DFT-r2SCAN run on Zn₂GeAs₅ (I4̄2m, tetragonal) finished: crystal density = 5.17 g cm⁻³, signed distance to the hull of all other phases (positive above) = 107 meV atom⁻¹, cohesive energy (E_coh) = 2.73 eV per atom, density of states at the Fermi level = 0.25 per eV per atom
derived from AMSET without the carriers' screening of phonons (r2SCAN's bands fitted to HSE06's, with spin-orbit coupling), and from the phonons' Boltzmann equation (r2SCAN) run on Ba₃AlN₃ (P2₁/c, monoclinic), temperature: 300 finished: figure of merit zT at 900 K and optimal electron doping, with κl scaled from its 300 K value = 0.35
DFT-r2SCAN run on Mo₄C₁₅O₄N₃Cl₈ (Amm2, orthorhombic), wavelength: 633, thickness: 10 finished: a* value = -7, b* value = 10, C* = 12, solar absorption efficiency of a flat surface = 56 %, T_vis (daylight, 10 nm thick film) = 95 %, width of the energy window where the principal components of Re ε differ in sign = 2.47 eV
r2SCAN+rVV10 run on (NF3)(CF4) (R3m) finished: magnetization M = 0.00 μB/atom
DFT-r2SCAN run on Nb₃As₂Te (P6̄m2, hexagonal) finished: magnetization M = 0.00 μB/atom
DFT-r2SCAN run on Ba2YAg5S6 (C2/m) finished: highest principal lattice thermal conductivity (LTC) at 300 K from an r2SCAN phonon BTE calculation = 0.79 W m⁻¹ K⁻¹, directionally averaged lattice thermal conductivity κl at 300 K for a monoisotopic composition (Peierls–Boltzmann equation, r2SCAN) = 0.63 W m⁻¹ K⁻¹, proportion of heat-carrying phonon scattering due to four-phonon interactions in an r2SCAN BTE calculation at 300 K = 20.1 %, Λ at κ_cum/κL = 0.5 (r2SCAN phonon BTE, 300 K) = 4.8 nm, a-axis lattice thermal conductivity at 300 K (r2SCAN, phonon BTE) = 0.56 W m⁻¹ K⁻¹, κL along b at 300 K (r2SCAN, phonon BTE) = 0.79 W m⁻¹ K⁻¹
DFT-PBEsol run on (331) ScTiRu₂ surface (Fm3̄m, cubic) finished: surface energy σ = 2.58 J/m2
DFT-r2SCAN run on ScAl₃N₄ (Amm2, orthorhombic) (remark: without LO-TO splitting) finished: top zone-centre optical mode = 741 cm-1
DFT-r2SCAN run on Hg₂MnTe₃ (Imm2, orthorhombic) finished: crystal density = 6.84 g cm⁻³, signed distance to the hull of all other phases (positive above) = 11 meV atom⁻¹, cohesive energy (E_coh) = 2.15 eV per atom
DFT-r2SCAN run on sodium orthoborate (P6₃/m, hexagonal) finished: G = 29 GPa, Young's modulus E = 75 GPa
DFT-HSE06 run on chalcopyrite ZnGeAs2 (I-42d) finished: theoretical band gap = 1.12 eV; vs experimental value: band gap = 1.15 eV (chalcopyrite, at Γ)
Boltzmann equation in PET-MAD, on a structure that the potential relaxed and DFT didn't run on strontium orthosilicate (Pna2₁, orthorhombic), temperature: 300 finished: coherence fraction κC/κL at 300 K (MLIP, BTE) = 60.00 %, fraction of the scattering of heat-carrying phonons arising from four-phonon (4ph) processes at 300 K in a Boltzmann transport calculation with a machine learning interatomic potential (MLIP) = 13.0 %, phonon mean-free-path at a normalised accumulated thermal conductivity of 0.5 at 300 K (Peierls–Boltzmann equation, ML interatomic potential) = 2.7 nm, lattice thermal conductivity along the a axis at 300 K from the Boltzmann transport equation with a machine learning interatomic potential = 1.04 W m⁻¹ K⁻¹, κL along b at 300 K (BTE, MLIP) = 0.77 W m⁻¹ K⁻¹, κL along c at 300 K (MLIP-BTE) = 0.91 W m⁻¹ K⁻¹
DFT-HSE06 run on BaIn₄Se₇ (Pc, monoclinic), temperature: 300 finished: c-axis κl at T = 300 K obtained by solving the BTE at the HSE06 level = 0.33 W m⁻¹ K⁻¹
DFT-HSE06 run on Si3PON5 (Pc) finished: theoretical band gap = 6.02 eV
DFT-r2SCAN run on β-tantalum oxynitride (P2₁/c, monoclinic), temperature: 300 finished: phonon thermal conductivity along the c axis at 300 K from r2SCAN Boltzmann transport calculations = 23.73 W m⁻¹ K⁻¹
DFT-r2SCAN run on Zr₄N₃ (I4/mmm, tetragonal) finished: crystal density = 6.97 g cm⁻³, signed distance to the hull of all other phases (positive above) = 30 meV atom⁻¹, cohesive energy (E_coh) = 6.98 eV per atom, density of states at the Fermi level = 0.48 per eV per atom